Calculated properties

crystal; symmetry; case; theory; result
PtRbCsC2; P3m1, no. 156; (11-20) face, 5.5 Å thin film; HSE12; ionization potential 1.6 eV
Rh2SrP2; P3221, no. 154; Ir(Rh) (site 2 of 2), 1 of 12 replaced; HSE06 hybrid DFT; substitution energy 0.2 eV
Pd2AsTe; -; (11-20) surface slab, thickness ≈ 8 Å, Se substituted for the outermost Te; r2SCAN meta-GGA; work function 5.1 eV
HfLa4As5; I4, no. 79; (100) face, 9.4 Å thin film; GGA-PBEsol; "mean distance to the nearest neighbour 2.787 Å; distance between the film's outermost nuclei 8.646 Å; shortest distance between two atoms 2.573 Å"